Computed values

crystal, system, functional, remark, segregation energy from a substitutional site in bulk Ru (negative if bound) [eV]
Mn at the (10-11)[1-210] symmetric tilt grain boundary in hcp Ru, "substituting for Ru 2.3 Å from the boundary plane, one solute atom per 0.66 nm²", r2SCAN, this method missed its lab check, -0.07